First-principles data

VCrCl6, freestanding sheet
functional: SevenNet-0 (machine-learned potential)
remark: doubtful: the cell and its end members may not have kept one structure
ΔE_mix vs. isostructural 2D CrCl3 and 2D VCl3: 5.389 meV/atom